Computed values

Compound	Symmetry	Case	Functional	Result
cubic Cu	Fm-3m, no. 225	In solute atom at the (100) surface, surface: vicinal (9 -1 1), unreconstructed, step direction: [011], terrace width: 11.4 Å, line density: 1 In per 7.6 Å of step, site: step edge, substituting Cu	DFT-PBEsol	vertical distance above the unrelaxed step edge 0.33 Å; in-plane offset Δx from the unrelaxed step edge in the step-down direction 0.09 Å; nearest In–Cu separation 2.60 Å
hexagonal Ru	P63/mmc, no. 194	Si solute atom at the (0001) surface, Si as a ledge adatom at the close-packed B ledge (triangular riser), line density 1/(8.1 Å), unreconstructed (01-19) vicinal face, terraces of mean width 10.5 Å bounded alternately by A and B ledges	DFT-PBEsol	vertical distance above the unrelaxed step edge -0.30 Å; in-plane offset Δx from the unrelaxed step edge in the step-down direction 2.11 Å; nearest Si–Ru separation 2.36 Å